First-principles data

zinc-blende GaP (F-43m), N on P's site next to a vacancy of P, in its lowest form at each charge by DFT-r2SCAN (remark: not checked against measurements) → lowest diagonal component of the elastic dipole tensor in its principal axes, for charge state +3 and a Fermi level at the valence band edge (positive if it swells the crystal) -2.7 eV, elastic dipole P$_{mid}$ (intermediate eigenvalue, positive for outward expansion of the crystal), charge +3, E$_{F}$ = VBM -1.3 eV, P$_{max}$(q = +3, E$_{F}$ = E$_{VBM}$), largest eigenvalue of the elastic dipole tensor (positive = expansion) 3.6 eV